Simulation summary

a single Ru adatom at an A step (with a square microfacet), with W in every third site of its edge, of Ru(0001)
functional: transition-state theory on PBEsol
remark: the same calculation in r2SCAN+rVV10 missed its lab check on barriers; the added element's arrangement is assumed
hopping rate per path for step descent at 25 °C: 7.1e-06 s⁻¹
hopping rate per path for step descent at 100 °C: 0.026 s⁻¹
hopping rate per path for step descent at 250 °C: 290 s⁻¹
hopping rate per path for step descent at 400 °C: 51000 s⁻¹